Computed values

Compound  Space group  System  Theory  Remark  Result
RbLiCl2  P4/nmm  neutral Cl interstitial, 32-atom cell  GW (G₀W₀@r²SCAN)  doubtful  calculated widest gap in the density of states around EF 3.501 eV
ordered RhIn₀.₂Al₀.₈(101)  P4/mmm, tetragonal  d_slab = 8.7 Å  vdW-DF3-opt2  doubtful: it includes the strain energy of another functional's geometry  surface formation energy 2.54 J m-2
NiPt₃Ti₄Ge₄  Amm2, orthorhombic  Sb atom occupying a Ge lattice site (Sb(Ge)) (next to 4 Pt), 1-in-8 replacement  HSE06 hybrid DFT  doubtful: it includes the strain energy of another functional's geometry  substitution energy 0.88 eV
GaAl3P2As2  Amm2  Sn substituting for As, 1 in 8  DD-r²SCANH  doubtful  calculated widest gap in the density of states around EF 0.804 eV; total magnetic moment per cell 0.000 Bohr magnetons; maximum spin magnetic moment on a single atom 0.000 Bohr magnetons
PtIr₈(100)  I4/mmm, tetragonal  d_slab = 8.1 Å  HSE06 hybrid DFT  -  near-Fermi-level density of states (DOS, window half-width ≈ 0.2 eV) 0.913 states/eV per atom
Co₃Ir₆ScZr₂  C2/m, monoclinic  -  DFT-LDA  -  magnetization M 0.12 μB/atom
GaNi₂O₄  I4₁/amd, tetragonal  Co atom occupying a Ni lattice site (Co(Ni)), 1-in-8 replacement  AM05  -  near-Fermi-level density of states (DOS, window half-width ≈ 0.4 eV) 0.530 states/eV per atom; degree of spin polarisation around EF 47.70 %; total magnetic moment per cell 11 Bohr magnetons; maximum spin magnetic moment on a single atom 1.265 Bohr magnetons
SnPbS₂  P1, triclinic  Ge atom occupying a Sn lattice site (Ge(Sn)) (site 3 of 3), 1-in-6 replacement  DFT (PBEsol)  -  calculated HOMO-LUMO gap 0.067 eV
SnAgAsTe₃  P2₁/m, monoclinic  Si atom occupying an As lattice site (Si(As)), 25% Si-doped  HSE06 hybrid DFT  -  calculated widest gap in the density of states around EF 0.262 eV; calculated HOMO-LUMO gap 0.000 eV
ordered Cd₀.₈Zn₀.₂Se₀.₄Te₀.₆(112̄0)  R3m, rhombohedral  d_slab = 8.8 Å  optPBE-vdW  -  IP 5.60 eV
CsRhSe2  P-3m1  -  vdW-DF2  -  mean atomic volume 28.8 A^3/atom
L12 Ir₃Sc  -  Hf atom occupying a Sc lattice site (Hf(Sc)), 1-in-8 replacement  SOGGA11  -  near-Fermi-level density of states (DOS, window half-width ≈ 0.4 eV) 0.897 states/eV per atom